| Compound | Space group | Case | experiment | Method | Remark | Result |
|---|---|---|---|---|---|---|
| Ba1 Mo1 O6 Sn1 | P-1, triclinic | non-spin-polarized | - | r2SCAN meta-GGA | - | formation energy -2.4 eV per atom |
| V1 W1 | Pm-3m, cubic | (110) surface plane | - | r2SCAN meta-GGA | - | surface energy 3.1 J/m² |
| Nb8Fe7IrSb8 | Imm2 | - | - | PBEsol+DMFT at 600 K with a fixed double counting, paramagnetic | - | paramagnet's gap by DMFT 0.0 eV; mass enhancement by DMFT 1.25; electronic heat capacity coefficient γ by DMFT, per formula unit 50.0 mJ/(mol K²); largest instantaneous local moment along one axis by DMFT 1.75 μB; lasting local moment by DMFT 0.23 μB |
| Cu3 Hf2 Li3 | P4/mmm, tetragonal | - | - | r2SCAN meta-GGA | - | net magnetic moment 0.1 μB per atom |
| MgB2C6 | P21/c | - | - | r2SCAN meta-GGA | - | calculated band gap 0.7 eV |
| O5 Rh1 Ti1 Y1 | Pbam, orthorhombic | - | - | r2SCAN meta-GGA | - | volume 12 Å³ per atom |
| Zn4In2AsPTe4 | Pmm2 | - | - | r2SCAN+rVV10 | - | volume 28 Å³ per atom |
| Co12 Pt1 Rh3 | R3m, rhombohedral | - | - | r2SCAN meta-GGA | - | largest atomic moment 2.11 μB; magnetisation 1.62 T; size of the spin polarisation at Fermi level 68 %; lead of parallel spins over the best other order 78 meV per magnetic atom |
| Fe2PdSb6 | Pnnm | - | - | r2SCAN+rVV10 | - | volume 21 Å³ per atom |
| Ba1 In1 Si2 Y3 | P21/c, monoclinic | - | - | r2SCAN meta-GGA | - | density 4.84 g/cm³; energy above competing phases 46 meV/atom; cohesive energy 4.43 eV/atom; states at Fermi level 0.54 per eV per atom |
| Ca1 Ce1 F1 O5 Pa1 | Cm, monoclinic | - | - | r2SCAN meta-GGA | - | volume 13 Å³ per atom |
| B2 O5 V2 | P21/c, monoclinic | - | - | r2SCAN+U | - | largest atomic moment 2.25 μB; magnetisation 0.00 T; lead of parallel spins over the best other order -67 meV per magnetic atom |
| beta-tellurium trioxide | - | - | - | diffusion Monte Carlo on cohesion (with LDA's fixed nodes, against r2SCAN+rVV10) | - | correction by diffusion Monte Carlo to the cohesive energy -0.52 eV per atom |
| Zr3CoC | Cmcm | - | - | r2SCAN meta-GGA | - | volume 17 Å³ per atom |
| In1 Sn2 V9 | P-3c1, trigonal | (10-12) surface plane | - | GGA-PBEsol | - | surface energy 2.1 J/m² |
| NdFeO3 (neodymium orthoferrite) | Pnma, orthorhombic | - | - | r2SCAN+U | 4f moments left out | net magnetic moment 0.0 μB per atom |
| Sn5 Sr1 Zn1 | R3m, rhombohedral | - | - | r2SCAN meta-GGA | - | formation energy -0.1 eV per atom |
| YCu3O3 | Pccn | - | - | r2SCAN meta-GGA | - | calculated band gap 1.0 eV |
| Ge1 O5 Ti2 | P21/c, monoclinic | - | - | r2SCAN+U | - | density 3.99 g/cm³; energy above competing phases 47 meV/atom |
| Be1 Mn1 Pd1 | P4/mmm, tetragonal | - | - | r2SCAN meta-GGA | - | bulk modulus 136 GPa |
| La1 Nb1 Sn2 | Amm2, orthorhombic | - | - | r2SCAN meta-GGA | - | volume 27 Å³ per atom |
| V3Mn5NiGa3 | I-4m2 | double counting: fixed, bands: r2scan, kelvin: 600 | - | r2SCAN+DMFT at 600 K with a fixed double counting, paramagnetic | - | paramagnet's gap by DMFT 0.0 eV; paramagnet's largest lasting local moment along one axis by DMFT 1.01 μB; largest instantaneous local moment along one axis by DMFT 2.27 μB |
| Al2TiO5 (aluminum titanate) | C2/c, monoclinic | - | Al2TiO5 (α, orthorhombic): density 3.68 g/cm³ | r2SCAN meta-GGA | - | density 4.11 g/cm³; cohesive energy 6.55 eV/atom |
| Ba4 Co1 S5 | P4/nmm, tetragonal | - | - | r2SCAN meta-GGA | - | volume 29 Å³ per atom |